Task: estimate the r²SCAN+rVV10 result for Cu3Na2Se3 (Cmcm).
Answer: mass per unit volume 4.53 g/cc, E_compound − E_competing phases 102 meV/atom, energy of cohesion 3.38 eV/atom and total density of states (TDOS) at EF 0.22 per eV per atom